Computed values

Compound & Symmetry & Theory & Result & expt. \\
\hline
calcium magnesium tungsten oxide Ca$_2$MgWO$_6$ & P2$_1$/c & HSE06 & electronic permittivity 3.84; lowest optical vibration at Γ 91 cm⁻¹; highest vibration at Γ, with the longitudinal shift 850 cm⁻¹ & - \\
lanthanum tungsten oxide La$_2$WO$_6$ & P2$_1$2$_1$2$_1$ & HSE06 & electronic permittivity 4.10; lowest optical vibration at Γ 57 cm⁻¹; highest vibration at Γ, with the longitudinal shift 842 cm⁻¹ & - \\
monoclinic Y2O3 & C2/m & r2SCAN & electronic permittivity 4.03; lowest optical vibration at Γ 92 cm⁻¹; highest vibration at Γ, with the longitudinal shift 644 cm⁻¹ & Y2O3 (Ia-3): electronic permittivity = 3.64 \\
TaMgYCaO$_6$ & Pc & r2SCAN & electronic permittivity 4.00; lowest optical vibration at Γ 86 cm⁻¹; highest vibration at Γ, with the longitudinal shift 775 cm⁻¹ & - \\
lead aluminum oxide PbAl$_2$O$_4$ & Cmcm & r2SCAN & electronic permittivity 3.68; lowest optical vibration at Γ 36 cm⁻¹; highest vibration at Γ, with the longitudinal shift 940 cm⁻¹ & - \\
HfZrO4 & P21/c & r2SCAN & electronic permittivity 4.91; lowest optical vibration at Γ 90 cm⁻¹; highest vibration at Γ, with the longitudinal shift 786 cm⁻¹ & - \\
radium molybdenum oxide Ra$_3$Mo$_2$O$_9$ & R$\bar{3}$m & r2SCAN+U & electronic permittivity 4.78; lowest optical vibration at Γ -209 cm⁻¹; highest vibration at Γ, with the longitudinal shift 845 cm⁻¹ & - \\
zinc hafnium tantalum oxide ZnHfTa$_2$O$_8$ & P2 & HSE06 & electronic permittivity 4.35; lowest optical vibration at Γ 99 cm⁻¹; highest vibration at Γ, with the longitudinal shift 860 cm⁻¹ & - \\
strontium lead copper oxide Sr$_7$PbCu$_{16}$O$_{24}$ & Pmmm & HSE06, on the structure from r2SCAN+U & electronic permittivity 4.75 & - \\
thorium hafnium oxide ThHfO$_4$ & P2/c & r2SCAN & electronic permittivity 4.41; lowest optical vibration at Γ 104 cm⁻¹; highest vibration at Γ, with the longitudinal shift 704 cm⁻¹ & - \\
thulium hafnium oxide Tm$_2$Hf$_2$O$_7$ & Ama2 & r2SCAN & electronic permittivity 4.20; lowest optical vibration at Γ 56 cm⁻¹; highest vibration at Γ, with the longitudinal shift 828 cm⁻¹ & - \\
M'-TaYO$_4$ & P2/c & HSE06 & electronic permittivity 4.07; lowest optical vibration at Γ 116 cm⁻¹; highest vibration at Γ, with the longitudinal shift 843 cm⁻¹ & - \\
TaZr$_3$Ca$_{23}$RbO$_{32}$ & Fmm2 & r2SCAN0 & electronic permittivity 3.11; lowest optical vibration at Γ 61 cm⁻¹; highest vibration at Γ, with the longitudinal shift 732 cm⁻¹ & - \\
monoclinic WO$_3$ & P2$_1$/c & r2SCAN & electronic permittivity 5.32; lowest optical vibration at Γ 36 cm⁻¹; highest vibration at Γ, with the longitudinal shift 1075 cm⁻¹ & electronic permittivity = 5 (300 K) \\
lanthanum niobium oxide LaNbO$_4$ & Cmc2$_1$ & r2SCAN & electronic permittivity 5.01; lowest optical vibration at Γ 13 cm⁻¹; highest vibration at Γ, with the longitudinal shift 838 cm⁻¹; mean frequency of the polar vibrations 47 cm⁻¹ & - \\
hafnium tin oxide Hf$_3$SnO$_8$ & P$\bar{1}$ & r2SCAN & electronic permittivity 4.49; lowest optical vibration at Γ 81 cm⁻¹; highest vibration at Γ, with the longitudinal shift 791 cm⁻¹ & - \\
Ca2HfZrO6 & R3 & r2SCAN & electronic permittivity 4.07; lowest optical vibration at Γ 170 cm⁻¹; highest vibration at Γ, with the longitudinal shift 784 cm⁻¹ & - \\